According to HSE12, a two-dimensional crystal of Sn₂S₂SeTe [Pm] (1-layer) (remark: doubtful: this k-mesh is coarse for a metal) has an E_vac − E_VBM of 6.17 eV. According to vdW-DF2, the (010) face of silver lead bromide Ag₂PbBr₄ [C2/m] (t_film = 11.2 Å) has an E_vac − E_VBM of 6.23 eV. At the r2SCAN level, the thortveitite-type cobalt pyrophosphate(110) surface (t_film = 10.0 Å) shows an E_vac − E_VBM of 6.29 eV. At the LDA level, the (100) surface of Cd2Zn3S2Se3 [Imm2] (6.0 Å film) shows an E_vac − E_VBM of 5.69 eV. According to SOGGA, the (101̄0) face of strontium thorium chloride SrThCl₆ [R3̄] (t_film = 5.9 Å) has an E_vac − E_VBM of 7.41 eV. At the HSE06 level, the (100) face of calcium lead telluride Ca₄PbTe₅ [I4/mmm] (t_film = 9.0 Å) shows an E_vac − E_VBM of 4.99 eV. According to HISS, a sheet of SrTl2O2 [R-3m] (1 layer) has an E_vac − E_VBM of 5.94 eV. According to r2SCAN+rVV10, the (001) surface of MnSbSe2Br [Pnma] (12.7 Å film) (remark: not the ground state) has an E_vac − E_VBM of 4.99 eV. At the HSE06 level, the CaAg₂TeSe₄(110) surface [Imma] (t_film = 5.7 Å) shows an E_vac − E_VBM of 5.47 eV. According to r2SCAN, the Hf₂CN₄(101̄1) surface [P3̄m1] (t_film = 8.5 Å) has an E_vac − E_VBM of 5.77 eV. According to PBEsol, the (100) face of lead cadmium sulfide Pb₄CdS₅ [I4/m] (t_film = 9.2 Å) has an E_vac − E_VBM of 4.49 eV. According to HSE06, the NaH₃ZnO₃(110) surface [P4₂bc] (t_film = 7.6 Å) has an E_vac − E_VBM of 7.37 eV.